DFT results

With DFT-r2SCAN, we obtain for a Ga atom (bonded to 4 O at 1.84 to 1.89 Å) (the lower in coupling of 2 such) in a-Ga-Zn-O (cation ratio Ga:Zn = 1:1) (pristine structure from quench run 4) (remark: such values missed their lab check; a learned potential made the glass) a ⁷¹Ga QCC (C_Q) of -10.2 MHz and an asymmetry parameter of the nuclear quadrupole interaction of 0.08. Calculations on a Ga atom (bonded to 4 O at 1.82 to 1.89 Å) (the 3rd highest in coupling of 4 such) in amorphous In-Ga oxide (In:Ga = 1:5) (defect-free, quenched sample 4) with HSE06 on r2SCAN geometries (remark: such values missed their lab check; a learned potential made the glass; the sign means little, as η is near 1) yield a ⁷¹Ga QCC (C_Q) of 14.1 MHz. With DFT-r2SCAN, we obtain for a Ga atom (bonded to 5 O at 1.86 to 2.05 Å) in a-Ga-Zn-O (cation ratio Ga:Zn = 1:2) (pristine structure from quench run 5) (remark: such values missed their lab check; a learned potential made the glass) a ⁷¹Ga QCC (C_Q) of 13.0 MHz and an asymmetry parameter of the nuclear quadrupole interaction of 0.38. With DFT-r2SCAN, we obtain for a Ga atom (bonded to 4 O; 3.57 Å from the defect) at an O vacancy holding one H (charge -1; as H on metal; the missing O was bonded to 3 Ga; nearest metals Ga at 1.5 Å, Ga at 1.7 Å, Ga at 2.1 Å, Zn at 3.6 Å and Ga at 3.6 Å) in a-Ga-Zn-O (cation ratio Ga:Zn = 2:1) (remark: such values missed their lab check; a learned potential made the glass; metals trap two of the electrons) a ⁷¹Ga QCC (C_Q) of -17.9 MHz and an asymmetry parameter of the nuclear quadrupole interaction of 0.22. With HSE06 on r2SCAN geometries, we obtain for a Ga atom (bonded to 5 O at 1.85 to 2.05 Å) in a-In-Ga-O (cation ratio In:Ga = 1:2) (pristine structure from quench run 6) (remark: such values missed their lab check; a learned potential made the glass) a ⁷¹Ga QCC (C_Q) of 13.6 MHz. Calculations on a Ga atom (bonded to 4 O; 3.67 Å from the defect) at interstitial H (charge -1; as a hydroxyl; nearest metals Ga at 2.6 Å, In at 2.7 Å, In at 2.9 Å, In at 2.9 Å and Ga at 2.9 Å) in a-In-Ga-O (cation ratio In:Ga = 1:1) with HSE06 on r2SCAN geometries (remark: such values missed their lab check; a learned potential made the glass; metals trap two of the electrons, and in HSE06 such forms are almost never as stable as charge +1) yield a ⁷¹Ga QCC (C_Q) of 13.2 MHz. With DFT-r2SCAN, we obtain for a Ga atom (bonded to 5 O at 1.83 to 2.11 Å) in amorphous In-Ga-Zn oxide (In:Ga:Zn = 2:3:1) (defect-free, quenched sample 7) (remark: such values missed their lab check; a learned potential made the glass) a ⁷¹Ga QCC (C_Q) of 13.4 MHz and an asymmetry parameter of the nuclear quadrupole interaction of 0.80. Calculations on a Ga atom (bonded to 4 O; 3.59 Å from the defect) at interstitial H (charge -1; as H on metal; nearest metals Zn at 1.7 Å, Ga at 1.7 Å, Zn at 2.5 Å, Ga at 2.9 Å and Ga at 3.1 Å) in a-Ga-Zn-O (cation ratio Ga:Zn = 5:1) with LAK on r2SCAN geometries (remark: such values missed their lab check; a learned potential made the glass; usually not the lowest form at this charge) yield a ⁷¹Ga QCC (C_Q) of 19.8 MHz. With LAK on r2SCAN geometries, we obtain for a Ga atom (bonded to 5 O; to 4 O without the defect; 3.78 Å from the defect) at interstitial H (charge -1; as a hydroxyl; nearest metals Ga at 2.5 Å, Ga at 2.5 Å, Ga at 2.8 Å, Ga at 2.9 Å and Ga at 3.1 Å) in am-Ga2O3 (remark: such values missed their lab check; a learned potential made the glass; metals trap two of the electrons) a ⁷¹Ga QCC (C_Q) of 18.4 MHz. With DFT-r2SCAN, we obtain for a Ga atom (bonded to 4 O at 1.84 to 1.90 Å) in a-InGaZnO (In:Ga:Zn = 1:3:6) (pristine structure from quench run 8) (remark: such values missed their lab check; a learned potential made the glass) a ⁷¹Ga QCC (C_Q) of 20.4 MHz and an asymmetry parameter of the nuclear quadrupole interaction of 0.61. Calculations on a Ga atom (bonded to 5 O; 3.83 Å from the defect) at an O vacancy (charge +2; the missing O was bonded to 1 In, 2 Ga and 1 Zn; nearest metals Ga at 1.9 Å, Zn at 2.2 Å, In at 2.3 Å, Ga at 2.4 Å and Ga at 3.5 Å) in amorphous In-Ga-Zn oxide (In:Ga:Zn = 1:4:1) with LAK on r2SCAN geometries (remark: such values missed their lab check; a learned potential made the glass; includes a lasting rearrangement of the glass) yield a ⁷¹Ga QCC (C_Q) of 20.2 MHz. Calculations on a Ga atom (with a share of the trapped electrons; neighbours O at 1.86, 1.91 and 1.98 Å; nearest metal In at 2.62 Å; 2.75 Å from the defect) at an O vacancy holding one H (charge -1; as H on metal; the missing O was bonded to 2 In and 1 Ga; nearest metals In at 1.9 Å, In at 2.0 Å, Ga at 2.8 Å, In at 3.4 Å and In at 3.4 Å) in a-In-Ga-O (cation ratio In:Ga = 2:1) with HSE06 on r2SCAN geometries (remark: such values missed their lab check; a learned potential made the glass; it may ionize in a larger cell; metals trap two of the electrons, and in HSE06 such forms are almost never as stable as charge +1; includes a lasting rearrangement of the glass) yield a ⁷¹Ga QCC (C_Q) of 30.8 MHz and an asymmetry parameter of the nuclear quadrupole interaction of 0.62. With DFT-r2SCAN, we obtain for a Ga atom (bonded to 4 O at 1.79 to 1.88 Å) in amorphous In-Ga-Zn oxide (In:Ga:Zn = 1:3:2) (defect-free, quenched sample 6) (remark: such values missed their lab check; a learned potential made the glass) a ⁷¹Ga QCC (C_Q) of 18.9 MHz and an asymmetry parameter of the nuclear quadrupole interaction of 0.63. With DFT-r2SCAN, we obtain for a Ga atom (bonded to 6 O at 1.92 to 2.13 Å) in amorphous InGaZnO4 (cooled at 3 K/ps) (defect-free, quenched sample 6) (remark: such values missed their lab check; a learned potential made the glass) a ⁷¹Ga QCC (C_Q) of 13.5 MHz and an asymmetry parameter of the nuclear quadrupole interaction of 0.52. With LAK on r2SCAN geometries, we obtain for a Ga atom (bonded to 4 O; 3.07 Å from the defect) at an O vacancy holding one H (charge +1; as H on metal; the missing O was bonded to 2 In and 1 Ga; nearest metals In at 1.9 Å, In at 2.1 Å, Ga at 2.7 Å, Ga at 3.1 Å and Ga at 3.4 Å) in amorphous In-Ga-Zn oxide (In:Ga:Zn = 3:2:1) (remark: such values missed their lab check; a learned potential made the glass) a ⁷¹Ga QCC (C_Q) of -21.4 MHz. With DFT-r2SCAN, we obtain for a Ga atom (bonded to 5 O; 2.95 Å from the defect) at interstitial H (charge -1; as H on metal; nearest metals Zn at 1.6 Å, In at 1.9 Å, Zn at 2.4 Å, Zn at 2.5 Å and Ga at 2.9 Å) in a-InGaZnO (In:Ga:Zn = 2:1:3) (remark: such values missed their lab check; a learned potential made the glass; usually not the lowest form at this charge) a ⁷¹Ga QCC (C_Q) of 17.5 MHz and an asymmetry parameter of the nuclear quadrupole interaction of 0.17. With DFT-r2SCAN, we obtain for a Ga atom (bonded to 4 O; 3.68 Å from the defect) at an O vacancy (charge +2; the missing O was bonded to 1 In, 1 Ga and 1 Zn; nearest metals In at 2.1 Å, Zn at 2.3 Å, Ga at 2.6 Å, Ga at 3.7 Å and Ga at 3.9 Å) in a-InGaZnO (In:Ga:Zn = 1:2:1) (remark: such values missed their lab check; a learned potential made the glass) a ⁷¹Ga QCC (C_Q) of 16.1 MHz and an asymmetry parameter of the nuclear quadrupole interaction of 0.66.